First-principles data

Fe substituting for Ga together with added H near the amorphous SiO2/amorphous InGaZnO4 interface (structural model 2), 4.1 angstroms inside the InGaZnO4 (amorphous) from interface 1 | HISS (remark: one site in one model; includes a wider rearrangement of the stack; an unsure charge correction; not checked against measurements) | hydrogen binding energy (positive when bound, relative to the free atom) for a charge-conserving reaction at q = +2: 5.04 eV | hydrogen binding energy (positive when bound, relative to the free atom) for a charge-conserving reaction at q = +1: 5.15 eV | H binding energy with EF at the valence band edge of a-InGaZnO4 (free-atom reference, positive = bound): 5.04 eV | energy gain on capture of a free H atom (positive if bound), Fermi level at the centre of the a-InGaZnO4 gap: 4.28 eV
HfHCp(NH)Cl adsorbed on Hf/N-terminated HfN(100) | rev-vdW-DF2 | longest carbon-carbon bond length in the adsorbate: 1.43 Å | r(Hf–Cl) within the adsorbate: 2.59 Å | r(Hf–H) within the adsorbate: 2.07 Å | r(Hf–N) within the adsorbate: 2.06 Å
reaction Ni(iPr-dad)2* → Ni(CH3CH(CH3)NCHCHNC(CH3)CH3)(iPr-dad)* + H* on Ni/Si-terminated NiSi(111) precovered with 0.6 iPr-dad per nm², 1.54 nm² cell, iPr-dad: 1,4-diisopropyl-1,4-diazabutadiene | r2SCAN+rVV10//rev-vdW-DF2 (remark: the same calculation in rev-vdW-DF2 missed its lab check on clean surfaces' barriers; any barrier to entering the layer is left out) | saddle-point energy with respect to the gaseous reactant: -0.52 eV
beta-Si3N4, Ag_i, charge 0, spin 1/2, about C3h symmetry, nucleus: Si with 4 N at 1.72 to 1.77 Å, 2.71 Å from the atom with the most spin, mean of 3 alike | HSE06 | spin density integrated over the atom's Voronoi cell: 0.016 electrons | Np↑ − Np↓ in the atom's PAW sphere: 0.001 electrons | integrated d spin density inside the atomic PAW sphere: 0.003 electrons
AuAl2 (space group Fm-3m), unsupported (110) film with a thickness of 0.21 nm, made, conduction along [001] at 300 K, thickness of 1 atomic plane | r²SCAN (remark: not checked against measurements) | ballistic-limit G/W: 3.64 G₀/nm | ballistic conductance per unit cross-sectional area: 1.33 ×10¹⁵ S/m² | ballistic G/A as a fraction of the bulk value: 1.81 | σ/σ_bulk (same constant τ): 1.30
HfZrO4 (space group Pc), Al_Hf–Y_Zr complex, polar orthorhombic phase, Hf and Zr in alternate (001) planes, charge -1, spin 1/2, about C1 symmetry, nucleus: O with 2 Hf at 2.02 to 2.22 Å and 1 Zr at 2.18 Å, 2.59 Å from the atom with the most spin | PBEsol on HSE06 geometries (remark: this charge is never the stable one) | isotropic ¹⁷O HFCC: -10.6 MHz | anisotropic part b of the ¹⁷O hyperfine interaction (A∥ = a_iso + 2b): -17.8 MHz | electric quadrupole interaction constant eQV_zz/h of O-17: 1.64 MHz | spin density integrated over the atom's Voronoi cell: 0.113 electrons
β-SiC, Al_Si–H_i complex, ground-state structure at each charge state q | DD-r2SCAN (remark: not checked against measurements) | minimum principal component of the elastic dipole tensor for q = 0 (positive = expansive): 3.9 eV | second-largest principal component of the elastic dipole tensor for charge state 0 (positive if the defect expands the lattice): 10.1 eV | largest principal value of the elastic dipole tensor in charge state 0 (positive for lattice expansion): 12.3 eV
cubic ZnS (F-43m) with I on 3.12% of the S sites (8.0×10²⁰ cm⁻³), periodic array of neutral dopants, at the undoped r2SCAN lattice, no spin-orbit coupling | TASK on r2SCAN geometries (remark: not checked against measurements) | number of free electrons per dopant atom: 1